DFT results

N-vacancy defect near the interface between Si2N2O and Si(001), z = 0.2 Å into Si, with z = 0 at interface 1 by HSE06 hybrid DFT (remark: one site in one model; shallow levels aren't counted; the defect moves or rebonds away from this site) -> stable charge with the Fermi level at the VBM of Si 1 e, stable charge with the Fermi level at the CBM of Si -1 e
N-decorated regular Si-Si bond near the Si4O5N2/Si(001) interface, 0.1 Å into the a-Si4O5N2 from interface 2 by TASK (remark: one site in one model; shallow levels aren't counted; the defect moves or rebonds away from this site) -> stable charge with the Fermi level at the VBM of Si 0.00 e, stable charge with the Fermi level at the CBM of Si -1 e